First-principles data

electron-attachment-induced SiH3 loss from gas-phase Ge(SiH3)2 giving Ge(SiH3)⁻; B2GP-PLYP-D3(BJ)//ωB97X-D3(BJ) (remark: not checked against measurements); 0 K thermochemical limit for the reaction: 0.92 eV
the gas-phase dissociative ionization e⁻ + AlCl(AsH3) → AlCl + AsH3⁺ + 2 e⁻; r2SCAN-D4//ωB97X-D3(BJ) (remark: not checked against measurements); 0 K thermochemical limit for the reaction: 9.81 eV
the gas-phase dissociative ionization e⁻ + InMe(OH)2 → In(OH)2⁺ + CH3 + 2 e⁻; PBE0-D3(BJ)//ωB97X-D3(BJ) (remark: not checked against measurements); 0 K thermochemical limit for the reaction: 10.26 eV
gas-phase ion-pair formation e⁻ + As(NMe2) → As⁻ + NMe2⁺ + e⁻; PBE0-D3(BJ)//ωB97X-D3(BJ) (remark: not checked against measurements; a ground state's spin is unsure; the ion is taken intact, though it has a lower isomer); 0 K thermochemical limit for the reaction: 10.10 eV